Relaxed structures from a DFT study of N on O's site next to Ta on Zr's site in ZrO2 (P21/c)

They can include metastable forms and reference structures, such as a clean host or a free molecule. Learned potentials proposed many of the starting structures, and made any amorphous part.

A periodic cell (NO95TaZr47, charge +3, net moment 1 μB), relaxed in r2SCAN:
144
Lattice="-4.2817 -10.4501 -5.2588 4.2817 -10.4501 5.2588 -11.1779 5.2251 5.2588" pbc="T T T"
Zr -3.33 -10.224 -3.711
O -4.932 -9.084 -2.79
O -4.486 -11.772 -2.524
O -4.475 -6.549 -2.526
O -7.658 -9.377 -2.072
O -2.631 -14.799 -1.824
O -2.622 -9.57 -1.819
O -2.603 -4.304 -1.831
Zr -6.052 -10.657 -1.552
Zr -6.063 -5.465 -1.523
Zr -3.819 -13.279 -1.102
Zr -8.96 -8.057 -1.118
Zr -3.816 -8.054 -1.107
O -2.13 -17.422 -0.796
O -2.091 -12.193 -0.808
O -7.294 -12.08 -0.768
O -12.394 -6.959 -0.806
O -7.281 -6.901 -0.755
O -2.099 -6.937 -0.809
O -0.158 -19.725 -0.157
O -5.397 -14.403 -0.113
O -0.213 -14.417 -0.122
O -10.532 -9.181 -0.121
O -5.377 -9.18 -0.137
O -0.251 -9.191 -0.128
O -10.549 -3.952 -0.118
O -5.384 -3.965 -0.131
O -0.231 -3.946 -0.112
O -4.906 -11.723 0.11
O -10.06 -6.501 0.121
O -4.923 -6.503 0.116
O -8.157 -8.813 0.721
O -3.044 -13.984 0.796
O -3.041 -8.726 0.796
O -13.37 -3.463 0.824
O -8.2 -3.538 0.778
O -3.05 -3.492 0.769
Zr -1.257 -18.038 1.093
Zr -1.356 -12.865 1.101
Zr -6.482 -12.818 1.107
Zr -11.617 -7.631 1.103
Zr -6.495 -7.62 1.107
Zr -1.357 -7.594 1.076
Zr -11.628 -2.388 1.111
Zr -6.522 -2.415 1.095
Zr -1.343 -2.412 1.131
Zr -4.263 -15.452 1.536
Zr 0.924 -15.437 1.535
Zr 0.846 -10.296 1.45
Zr -9.396 -10.243 1.52
Zr -4.24 -10.228 1.518
Zr -9.407 -5.016 1.537
Zr -4.273 -4.997 1.515
Zr 0.902 -4.993 1.52
Zr -4.322 0.125 1.556
O -2.589 -16.718 1.833
O -2.495 -11.323 1.828
O -12.823 -6.116 1.816
O -2.558 -6.096 1.816
O -7.685 -0.908 1.837
O -7.698 -11.364 1.868
O -7.718 -6.171 1.886
O -2.583 -0.964 1.863
O -5.822 -14.333 2.512
O -0.672 -14.327 2.514
O -10.974 -9.135 2.508
O -5.801 -9.108 2.514
O -0.532 -9.095 2.524
O -10.979 -3.89 2.511
O -5.843 -3.866 2.521
O -0.678 -3.863 2.519
O -5.837 1.316 2.524
O -5.368 -17.024 2.746
O -10.515 -11.831 2.749
O -5.336 -11.787 2.74
O -0.255 -6.511 2.72
O -5.335 -1.318 2.74
O -0.159 -11.771 2.754
O -10.505 -6.587 2.752
O -5.353 -6.552 2.762
O -10.502 -1.348 2.751
O -8.643 -14.781 3.423
O -3.472 -14.785 3.396
O -8.615 -9.518 3.42
O -3.452 -9.535 3.428
O -8.649 -4.325 3.448
O -3.5 -4.287 3.413
O -8.648 0.851 3.445
Zr -6.92 -15.899 3.743
Zr -12.089 -10.666 3.716
Zr -6.91 -10.66 3.736
Zr -1.775 -10.675 3.742
Zr -12.083 -5.452 3.72
Zr -1.833 -5.394 3.73
Zr -12.068 -0.21 3.731
Zr -6.933 -5.438 3.75
Zr -6.943 -0.236 3.757
Zr -9.793 -13.278 4.147
Zr -4.692 -13.291 4.143
Zr 0.456 -13.293 4.145
Zr 0.33 -7.888 4.112
N 1.752 -9.552 4.216
Zr -9.829 -8.064 4.151
Zr -4.687 -8.051 4.156
Zr -9.852 -2.831 4.164
Zr -4.7 -2.811 4.179
Zr -9.796 2.346 4.167
O -2.967 -12.173 4.443
O 2.262 -12.108 4.446
O -8.114 -12.157 4.467
O -2.958 -6.944 4.464
O -8.131 -1.752 4.489
O -8.173 -6.865 4.565
O -1.041 -9.158 5.183
O -6.282 -9.148 5.155
O -6.267 -3.946 5.172
O -10.926 3.958 5.348
O -10.957 -11.743 5.384
O -5.772 -11.713 5.37
O -0.642 -11.743 5.362
O -10.949 -6.495 5.371
O -5.795 -6.492 5.41
O -0.631 -6.502 5.388
O -10.945 -1.266 5.376
O -5.803 -1.275 5.383
O 1.563 -9.208 5.544
O -3.916 -3.505 6.049
O -9.09 -8.669 6.098
O -3.925 -8.74 6.064
O -9.072 1.724 6.067
O -9.13 -3.509 6.165
Zr -7.374 -7.597 6.389
Zr -2.238 -7.627 6.387
Zr -7.387 -2.42 6.388
Zr -5.127 -10.24 6.778
Zr -5.109 -4.988 6.78
O -8.542 -11.31 7.079
O -3.421 -6.118 7.09
O -8.571 -0.893 7.093
O -8.564 -5.98 7.312
O -6.681 -9.092 7.774
O -6.773 -3.962 7.836
O -6.241 -6.557 8.062
Ta -7.644 -5.528 9.095

A periodic cell (NO95TaZr47), relaxed in r2SCAN:
144
Lattice="-4.2817 -10.4501 -5.2588 4.2817 -10.4501 5.2588 -11.1779 5.2251 5.2588" pbc="T T T"
Zr -3.378 -10.231 -3.729
O -4.954 -9.106 -2.742
O -4.482 -11.79 -2.511
O -4.476 -6.568 -2.513
O -2.626 -14.792 -1.819
O -7.793 -9.577 -1.808
O -2.613 -9.556 -1.822
O -2.629 -4.346 -1.812
Zr -6.068 -10.661 -1.525
Zr -6.054 -5.445 -1.53
Zr -3.819 -13.28 -1.106
Zr -3.818 -8.054 -1.101
Zr -8.991 -8.021 -1.084
O -2.087 -17.408 -0.817
O -7.243 -12.193 -0.816
O -2.091 -12.177 -0.806
O -12.393 -6.961 -0.82
O -7.221 -6.974 -0.824
O -2.091 -6.955 -0.812
O -0.238 -19.632 -0.115
O -5.394 -14.406 -0.12
O -0.239 -14.404 -0.114
O -10.544 -9.188 -0.111
O -5.397 -9.171 -0.111
O -0.232 -9.173 -0.146
O -5.4 -3.958 -0.113
O -0.245 -3.953 -0.118
O -10.536 -3.913 -0.103
O -4.918 -11.712 0.117
O -4.91 -6.491 0.12
N -10.015 -6.405 0.162
O -3.065 -13.938 0.808
O -8.208 -8.716 0.825
O -3.056 -8.722 0.81
O -8.25 -3.587 0.826
O -13.368 -3.488 0.817
O -3.069 -3.487 0.819
Zr -1.335 -18.067 1.102
Zr -6.492 -12.841 1.101
Zr -1.338 -12.844 1.108
Zr -11.6 -7.58 1.096
Zr -6.502 -7.616 1.095
Zr -1.329 -7.613 1.097
Zr -11.643 -2.388 1.095
Zr -6.493 -2.402 1.113
Zr -1.336 -2.389 1.106
Zr -4.251 -15.457 1.519
Zr 0.902 -15.453 1.526
Zr -9.407 -10.225 1.53
Zr -4.252 -10.226 1.526
Zr 0.904 -10.231 1.524
Ta -9.43 -5.037 1.47
Zr -4.253 -5.005 1.525
Zr 0.913 -4.992 1.517
Zr -4.253 0.228 1.536
O -2.52 -16.546 1.808
O -7.676 -11.324 1.814
O -2.533 -11.338 1.831
O -12.837 -6.113 1.835
O -7.748 -6.067 1.789
O -2.531 -6.108 1.815
O -7.695 -0.912 1.823
O -2.528 -0.873 1.817
O -10.928 -3.941 2.438
O -5.825 -14.33 2.514
O -0.674 -14.329 2.516
O -10.968 -9.079 2.524
O -5.826 -9.103 2.511
O -0.676 -9.112 2.503
O -5.84 -3.885 2.513
O -0.675 -3.88 2.512
O -5.842 1.342 2.514
O -5.341 -17.022 2.721
O -10.499 -11.788 2.748
O -5.35 -11.796 2.745
O -5.398 -6.565 2.736
O -0.198 -6.572 2.74
O -10.515 -1.373 2.743
O -5.356 -1.352 2.745
O -0.2 -11.793 2.754
O -10.455 -6.517 2.755
O -3.495 -14.792 3.433
O -8.651 -9.575 3.45
O -3.504 -9.576 3.448
O 1.657 -9.57 3.437
O -8.682 -4.383 3.408
O -3.509 -4.357 3.444
O -8.652 0.863 3.439
O -8.652 -14.8 3.456
Zr -12.077 -10.665 3.733
Zr -6.924 -10.667 3.732
Zr -1.779 -10.676 3.74
Zr -12.081 -5.45 3.733
Zr -6.94 -5.435 3.735
Zr -1.771 -5.448 3.728
Zr -12.077 -0.219 3.733
Zr -6.919 -0.22 3.736
Zr -6.895 -15.901 3.756
Zr -4.695 -13.285 4.139
Zr -9.823 -2.842 4.141
Zr -9.837 -13.288 4.155
Zr 0.464 -13.283 4.16
Zr -9.834 -8.053 4.16
Zr -4.696 -8.054 4.155
Zr 0.466 -8.058 4.151
Zr -4.689 -2.837 4.159
Zr -9.828 2.388 4.165
O -8.108 -12.185 4.445
O 2.187 -12.181 4.45
O -8.103 -6.965 4.441
O -2.969 -6.96 4.441
O -8.106 -1.751 4.441
O -2.974 -12.201 4.471
O -6.267 -9.178 5.141
O -1.109 -9.184 5.137
O -6.27 -3.962 5.14
O -10.938 -11.716 5.377
O -5.778 -11.712 5.373
O -0.648 -11.725 5.388
O -10.942 -6.494 5.38
O -5.781 -6.495 5.379
O -0.635 -6.493 5.364
O -10.931 -1.265 5.37
O -5.785 -1.272 5.378
O -10.939 3.957 5.378
O -9.088 -8.709 6.073
O -3.935 -8.726 6.066
O 1.217 -8.711 6.071
O -9.083 -3.499 6.06
O -3.939 -3.49 6.076
O -9.079 1.73 6.059
Zr -7.355 -7.618 6.366
Zr -2.21 -7.617 6.359
Zr -7.357 -2.394 6.366
Zr -5.122 -10.231 6.783
Zr -5.112 -5.012 6.799
O -8.548 -11.318 7.072
O -8.55 -6.104 7.075
O -3.396 -6.113 7.08
O -8.543 -0.877 7.073
O -6.694 -9.114 7.77
O -6.697 -3.88 7.774
O -6.224 -6.572 8.008
Zr -7.795 -5.447 8.993

A periodic cell (NO95TaZr47, charge -1, net moment 1 μB), relaxed in r2SCAN:
144
Lattice="-4.2817 -10.4501 -5.2588 4.2817 -10.4501 5.2588 -11.1779 5.2251 5.2588" pbc="T T T"
Zr -3.403 -10.258 -3.769
O -4.976 -9.11 -2.741
O -4.493 -11.788 -2.484
O -4.474 -6.576 -2.516
O -2.615 -14.787 -1.831
O -7.795 -9.573 -1.808
O -2.631 -9.583 -1.799
O -2.634 -4.359 -1.82
Zr -6.058 -10.669 -1.523
Zr -6.053 -5.446 -1.528
Zr -3.819 -13.284 -1.109
Zr -8.977 -8.058 -1.106
Zr -3.814 -8.072 -1.111
O -2.087 -17.404 -0.814
O -7.248 -12.179 -0.808
O -2.086 -12.19 -0.81
O -12.459 -6.957 -0.842
O -7.248 -6.96 -0.814
O -2.086 -6.973 -0.816
O -0.241 -19.604 -0.119
O -5.393 -14.402 -0.121
O -0.239 -14.403 -0.119
O -10.554 -9.177 -0.119
O -5.397 -9.18 -0.11
O -0.232 -9.187 -0.109
O -10.547 -3.963 -0.119
O -5.415 -3.957 -0.112
O -0.222 -3.971 -0.134
O -4.916 -11.718 0.127
O -10.1 -6.5 0.109
O -4.914 -6.493 0.111
O -3.063 -13.944 0.81
O -8.224 -8.708 0.817
O -3.068 -8.716 0.822
O -13.359 -3.495 0.801
O -8.231 -3.481 0.825
O -3.062 -3.516 0.799
Zr -1.328 -18.075 1.104
Zr -6.492 -12.841 1.106
Zr -1.335 -12.842 1.106
Zr -11.667 -7.616 1.09
Zr -6.488 -7.614 1.099
Zr -1.332 -7.628 1.108
Zr -11.647 -2.395 1.1
Zr -6.502 -2.386 1.113
Zr -1.302 -2.362 1.081
Zr -4.253 -15.456 1.526
Zr 0.903 -15.451 1.524
Zr -9.41 -10.226 1.525
Zr -4.255 -10.231 1.531
Zr -9.419 -5.009 1.526
Zr -4.245 -4.997 1.519
Zr 0.905 -5.009 1.519
Zr -4.254 0.215 1.533
Zr 0.93 -10.242 1.555
O -2.523 -16.55 1.816
O -7.678 -11.318 1.816
O -2.531 -11.333 1.82
O -12.812 -6.101 1.821
O -7.683 -6.097 1.806
O -2.519 -6.107 1.813
O -7.696 -0.857 1.826
O -2.54 -0.88 1.831
O -5.825 -14.327 2.512
O -0.679 -14.338 2.509
O -10.991 -9.099 2.505
O -5.831 -9.104 2.518
O -0.668 -9.118 2.514
O -10.982 -3.879 2.516
O -5.83 -3.878 2.512
O -0.665 -3.888 2.508
O -5.84 1.349 2.513
O -5.341 -17.02 2.746
O -10.501 -11.791 2.748
O -10.494 -6.567 2.748
O -5.354 -6.573 2.736
O -0.188 -6.581 2.744
O -5.354 -11.791 2.754
O -0.205 -11.801 2.75
O -10.508 -1.343 2.754
O -5.373 -1.335 2.754
O -8.64 -14.782 3.426
O -3.502 -14.797 3.448
O -8.659 -9.572 3.444
O -3.5 -9.577 3.446
O -8.656 -4.349 3.441
O -3.501 -4.349 3.443
O 1.668 -9.594 3.459
O -8.706 0.909 3.472
Zr -6.945 -15.908 3.724
Zr -12.076 -10.67 3.733
Zr -6.927 -10.669 3.739
Zr -1.772 -10.675 3.736
Zr -12.085 -5.444 3.735
Zr -6.924 -5.444 3.723
Zr -1.762 -5.445 3.724
Zr -12.083 -0.227 3.734
Zr -6.967 -0.197 3.741
Zr -9.841 -13.288 4.156
Zr -4.696 -13.284 4.161
Zr 0.466 -13.289 4.172
Zr -9.843 -8.051 4.155
Zr -4.684 -8.054 4.153
Zr 0.488 -8.082 4.151
Zr -9.846 -2.837 4.16
Zr -4.689 -2.824 4.15
Ta -9.929 2.459 4.197
O -8.111 -12.181 4.441
O -8.113 -6.958 4.442
O -2.955 -6.965 4.431
O -8.122 -1.735 4.45
O -2.97 -12.183 4.453
O 2.137 -12.173 4.463
O -1.108 -9.184 5.14
O -6.266 -3.952 5.134
O -6.266 -9.177 5.152
O -5.782 -6.487 5.347
O -10.934 -11.711 5.375
O -5.789 -11.711 5.384
O -0.65 -11.72 5.387
O -10.932 -6.498 5.386
O -0.63 -6.489 5.372
O -10.941 -1.276 5.38
O -5.794 -1.261 5.379
N -10.862 3.91 5.355
O -9.113 1.742 6.025
O -9.082 -8.718 6.068
O -3.933 -8.704 6.069
O 1.213 -8.709 6.083
O -9.078 -3.5 6.076
O -3.935 -3.474 6.064
Zr -7.348 -7.62 6.358
Zr -2.201 -7.614 6.355
Zr -7.353 -2.398 6.368
Zr -5.132 -10.203 6.809
Zr -5.12 -5.003 6.771
O -3.364 -6.074 7.047
O -8.544 -11.322 7.069
O -8.521 -6.132 7.094
O -8.541 -0.875 7.07
O -6.711 -9.081 7.806
O -6.685 -3.884 7.77
O -6.092 -6.585 7.952
Zr -7.718 -5.519 9.022
